Computed values

| compound | space group | system | method | remark | substitution energy E$_{sub}$ [eV] |
|---|---|---|---|---|---|
| ScIn$_2$AlO$_6$ | R3, rhombohedral | Cd atom occupying an Al lattice site ($\mathrm{Cd_{Al}}$), 1 in every 4 substituted | MACE-MPA-0 (machine-learned potential) | - | 5.94 |
| In$_3$P$_2$Sb | P3m1, trigonal | Ge atom occupying a Sb lattice site ($\mathrm{Ge_{Sb}}$), +2% equibiaxial strain in (0001) ∥ cubic {111}, replacing 1 in every 4 | PBEsol | doubtful | 0.55 |
| PtPdTe4 | P-3m1 | Br substituting for Te (next to 3 Pt), 1 in 16 | PET-OMAD-S (machine-learned potential) | - | 0.41 |
| Cd4S3Te | P3m1 | Sb substituting for S (site 2 of 3), 1 in 12 | WC | doubtful: it includes the strain energy of another functional's geometry | 2.26 |
| CdI2-type HfSe$_2$ | - | N atom occupying a Se lattice site ($\mathrm{N_{Se}}$), 1 in every 18 substituted | PBE+D3(BJ) | doubtful | 0.33 |
| ordered Hf$_{0.4}$Zr$_{0.6}$S$_2$ | - | Se atom occupying a S lattice site ($\mathrm{Se_{S}}$) (site 2 of 5) in a sheet, 1 in every 20 substituted | r²SCAN | - | 0.40 |
| ordered SnSe$_{1.75}$S$_{0.25}$ | P3m1, trigonal | Sb atom occupying a Se lattice site ($\mathrm{Sb_{Se}}$) (site 3 of 3), 1 in every 21 substituted | r2SCAN+D3(BJ) | - | 1.92 |
| Hf$_3$SSe$_5$ | P3m1, trigonal | Ti atom occupying a Hf lattice site ($\mathrm{Ti_{Hf}}$) (site 1 of 3), 1 in every 12 substituted | PBE+D3(BJ) | - | 1.02 |
| rocksalt SrS | - | P atom occupying a S lattice site ($\mathrm{P_{S}}$), 1 in every 27 substituted | r2SCAN+D3(BJ) | doubtful: it includes the strain energy of another functional's geometry | 3.97 |
| ordered Mg$_2$Si$_{0.5}$Ge$_{0.5}$ | P4/mmm, tetragonal | Bi atom occupying a Mg lattice site ($\mathrm{Bi_{Mg}}$), 1 in every 16 substituted | PBE | - | 1.61 |
| ZrN | P6$_3$/mmc, hexagonal | O atom occupying a N lattice site ($\mathrm{O_{N}}$), 1 in every 18 substituted | SevenNet-l3i5 (machine-learned potential) | - | -1.76 |
| rocksalt MgO | - | Zn atom occupying a Mg lattice site ($\mathrm{Zn_{Mg}}$), 1 in every 16 substituted | LDA | doubtful: it includes the strain energy of another functional's geometry | 2.97 |